- LaHfO₂N (I2₁2₁2₁): r²SCAN nearest neighbours (Hf–N) 2.07 Å, nearest neighbours (Hf–O) 2.12 Å, nearest neighbours (La–O) 2.44 Å